Relaxed structures from a DFT study of C on N's site next to O on N's site in Si2N2O (Cmc21)

They can include metastable forms, forms that only their symmetry keeps from distorting, and reference structures, such as a clean host or a free molecule. Many lattices were held, and may come from another functional. Learned potentials proposed many of the starting structures, and made any amorphous part.

A supercell with the defect (1 C, 62 N, 33 O and 64 Si atoms, charge +1, net moment 1 μB), relaxed in HSE06:
160
Lattice="4.4423 8.2515 -9.7118 -4.4423 -8.2515 -9.7118 -13.327 -2.7505 0" pbc="T T T"
N -1.911 -0.667 -18.673
Si -10.458 -0.832 -16.986
Si -7.307 -0.832 -17.002
Si -1.584 -0.82 -16.986
Si -11.774 -3.588 -16.925
O -8.886 -1.157 -16.786
O -13.347 -3.908 -16.704
N -11.377 -2.065 -16.218
N -6.389 -2.071 -16.241
N -2.513 -2.064 -16.245
N -6.946 0.679 -16.248
N -1.949 0.689 -16.24
Si -7.316 -4.672 -14.572
Si -6.02 -1.924 -14.568
Si -2.879 -1.915 -14.571
Si -10.457 0.829 -14.568
Si -7.317 0.825 -14.578
Si -1.572 0.83 -14.566
Si -10.459 -4.681 -14.55
Si -11.752 -1.916 -14.545
O -8.887 -4.359 -14.316
O -4.449 -1.602 -14.318
O -8.885 1.157 -14.33
O 0.001 1.15 -14.319
N -10.85 -6.186 -13.805
N -11.38 -3.431 -13.805
N -6.395 -3.432 -13.815
N -2.501 -3.428 -13.814
N -10.826 -0.674 -13.804
N -6.941 -0.678 -13.817
N -1.952 -0.679 -13.814
N -6.389 2.073 -13.827
N -2.492 2.073 -13.812
Si -7.346 -6.319 -12.152
Si -6.001 1.9 -12.167
Si -10.483 -6.329 -12.136
Si -11.761 -3.577 -12.135
Si -6.027 -3.582 -12.143
Si -2.89 -3.571 -12.148
Si -10.452 -0.829 -12.134
Si -7.311 -0.833 -12.145
Si -1.575 -0.83 -12.143
Si -2.856 1.922 -12.14
Si -1.555 4.672 -12.141
Si 1.592 4.672 -12.14
O -8.912 -6.643 -11.902
O -13.332 -3.901 -11.899
O -4.451 -3.914 -11.901
O -8.88 -1.152 -11.894
O -4.434 1.609 -11.901
O 0.018 4.371 -11.89
N -15.297 -7.589 -11.38
N -11.401 -7.58 -11.386
N -10.85 -4.824 -11.379
N -6.952 -4.821 -11.386
N -11.38 -2.069 -11.383
N -6.386 -2.072 -11.389
N -2.495 -2.079 -11.384
N -10.82 0.68 -11.381
N -6.932 0.68 -11.393
N -1.949 0.674 -11.382
N -6.366 3.43 -11.414
N -2.471 3.427 -11.385
N 1.995 6.173 -11.381
Si -16.252 -10.093 -9.709
Si -14.893 -7.399 -9.708
Si -11.745 -7.427 -9.709
Si -6.064 -7.404 -9.737
O -4.479 -6.989 -9.659
Si -10.465 -4.67 -9.712
Si -7.324 -4.666 -9.714
Si -11.753 -1.918 -9.713
Si -6.016 -1.93 -9.715
Si -2.872 -1.917 -9.712
Si -10.447 0.83 -9.711
Si -7.306 0.809 -9.717
Si -1.568 0.825 -9.712
Si -5.965 3.519 -9.738
Si -2.833 3.577 -9.714
Si -1.55 6.331 -9.713
Si 1.6 6.333 -9.714
O -13.323 -7.108 -9.478
O -8.894 -4.342 -9.473
O -4.444 -1.603 -9.472
O -8.873 1.154 -9.472
O 0.003 1.152 -9.471
O -4.415 3.899 -9.487
O 0.026 6.663 -9.488
N -15.277 -8.921 -8.969
N -11.365 -8.933 -8.959
N -10.833 -6.179 -8.956
N -6.959 -6.176 -8.951
N -11.384 -3.427 -8.956
N -6.388 -3.436 -8.959
N -2.497 -3.428 -8.957
N -10.827 -0.677 -8.957
N -6.946 -0.695 -8.959
N -1.945 -0.682 -8.956
N -6.359 2.036 -8.967
N -2.486 2.069 -8.954
C -6.969 4.823 -8.988
N -1.925 4.824 -8.957
N 1.962 4.828 -8.954
Si -10.463 -6.328 -7.284
Si -7.322 -6.323 -7.276
Si -11.758 -3.577 -7.29
Si -6.015 -3.58 -7.286
Si -2.871 -3.576 -7.281
Si -10.454 -0.826 -7.289
Si -7.312 -0.835 -7.285
Si -1.573 -0.828 -7.283
Si -6.012 1.914 -7.279
Si -2.867 1.923 -7.284
Si -1.569 4.672 -7.282
Si 1.569 4.677 -7.289
O -8.892 -6.646 -7.029
O -13.327 -3.897 -7.035
O -4.442 -3.905 -7.047
O -8.886 -1.152 -7.035
O -4.439 1.603 -7.039
O 0.002 4.345 -7.041
N -15.272 -7.573 -6.533
N -10.835 -4.815 -6.528
N -6.939 -4.817 -6.527
N -11.381 -2.067 -6.53
N -6.385 -2.072 -6.528
N -2.495 -2.071 -6.528
N -10.833 0.683 -6.533
N -6.942 0.675 -6.528
N -1.946 0.68 -6.527
N -6.393 3.415 -6.507
N -2.498 3.433 -6.531
Si -10.44 -4.673 -4.866
Si -7.302 -4.67 -4.854
Si -11.766 -1.916 -4.873
Si -6.008 -1.923 -4.857
Si -2.867 -1.924 -4.856
Si -10.464 0.844 -4.87
Si -7.315 0.82 -4.856
Si -1.579 0.83 -4.857
O -8.877 -4.343 -4.608
O -4.437 -1.591 -4.611
O -8.893 1.128 -4.601
O -0.002 1.149 -4.601
N -11.358 -3.41 -4.09
N -6.376 -3.431 -4.099
N -2.493 -3.43 -4.102
N -10.847 -0.675 -4.102
N -6.947 -0.69 -4.098
N -1.927 -0.687 -4.103
N -2.504 2.069 -4.105
Si -11.745 -3.625 -2.456
Si -10.407 -0.767 -2.473
Si -7.3 -0.841 -2.425
Si -1.586 -0.807 -2.429
O -8.893 -1.194 -2.173
O -13.305 -3.761 -2.137
N -6.382 -2.075 -1.67
O -11.347 -2.042 -1.704
N -2.014 0.676 -1.681
